- Ba2Sc2Sb2P (space group I4/mmm, tetragonal): r²SCAN+SOC DOS near E_F (about ±0.4 eV) 0.811 states/eV per atom
- CuIn2Te4 (space group P-42m, tetragonal): r2SCAN DOS near E_F (about ±0.4 eV) 0.608 states/eV per atom
- W2B (space group I4/mcm, tetragonal), neutral V_B center, 24-atom host supercell: r2SCAN DOS near E_F (about ±0.4 eV) 0.489 states/eV per atom
- NbW3S7Se (space group P3m1, trigonal), Bi_Se center, 1 out of 4: GFN1-xTB (tight binding) DOS near E_F (about ±0.4 eV) 0.292 states/eV per atom